amorphous HfO2 with 6.7 OH per nm², inhibitor layer of 1-hexyne (bound by BuCCH + OH* → C6H9* + H2O), 1.19 nm² cell, 0.8 molecules per nm² | r2SCAN+rVV10 (remark: one patch of a glass that a learned potential made) | mean d(C-Hf) of the bonds to the surface: 2.27 Å | mean charge of a molecule's largest adsorbed fragment from Bader analysis: -0.69 e | change in surface dipole moment per simulation cell from the uninhibited surface (positive when its positive end faces outward): -0.09 e Å